Simulation summary

formula; symmetry; functional; result
tetragonal AlBP2; P-4m2; GGA-PBEsol; "stiffness matrix element C13 74.34 GPa; stiffness matrix element C33 238.1 GPa; stiffness matrix element C44 87.77 GPa; ν_VRH 0.234; theoretical Vickers hardness (H_v, empirical model) 11.26 GPa; speed of sound (longitudinal, polycrystalline) 9.031 km s⁻¹"
rhombohedral ScInN2; R-3m; GGA-PBEsol; "stiffness matrix element C13 102.0 GPa; stiffness matrix element C33 359.8 GPa; stiffness matrix element C44 85.15 GPa; ν_VRH 0.264; speed of sound (longitudinal, polycrystalline) 7.213 km s⁻¹; transverse acoustic velocity v_T in polycrystalline form 4.085 km s⁻¹"
trigonal TaNbSi; P3m1; GGA-PBEsol; "stiffness matrix element C13 152.9 GPa; stiffness matrix element C33 269.9 GPa; stiffness matrix element C44 81.51 GPa; orientationally averaged unscreened plasma frequency 5.029 eV; ω_p (basal plane) 5.292 eV; bare c-axis plasma frequency ω_p,c 4.457 eV"
rhombohedral In2PSb; R-3m; GGA-PBEsol; "stiffness matrix element C13 51.41 GPa; stiffness matrix element C33 93.39 GPa; stiffness matrix element C44 33.61 GPa; orientationally averaged unscreened plasma frequency 6.593 eV; ω_p (basal plane) 6.744 eV; bare c-axis plasma frequency ω_p,c 6.280 eV"
rhombohedral sodium titanium disulfide; R-3m; GGA-PBEsol; "stiffness matrix element C13 39.96 GPa; stiffness matrix element C33 111.4 GPa; stiffness matrix element C44 40.79 GPa; ν_VRH 0.242; speed of sound (longitudinal, polycrystalline) 6.212 km s⁻¹; transverse acoustic velocity v_T in polycrystalline form 3.625 km s⁻¹"
trigonal YScN2; P3m1; GGA-PBEsol; "stiffness matrix element C13 97.13 GPa; stiffness matrix element C33 199.5 GPa; stiffness matrix element C44 104.4 GPa; ν_VRH 0.339; speed of sound (longitudinal, polycrystalline) 6.854 km s⁻¹; transverse acoustic velocity v_T in polycrystalline form 3.381 km s⁻¹"
tetragonal AlB2P2As; I-4m2; WC; "stiffness matrix element C13 74.78 GPa; stiffness matrix element C33 248.4 GPa; stiffness matrix element C44 98.98 GPa; ν_VRH 0.213; theoretical Vickers hardness (H_v, empirical model) 13.32 GPa; speed of sound (longitudinal, polycrystalline) 8.407 km s⁻¹"
BGaP2; R3m; r²SCAN; "stiffness matrix element C13 49.88 GPa; stiffness matrix element C33 292.2 GPa; stiffness matrix element C44 78.46 GPa; ν_VRH 0.201; theoretical Vickers hardness (H_v, empirical model) 12.80 GPa; speed of sound (longitudinal, polycrystalline) 7.783 km s⁻¹"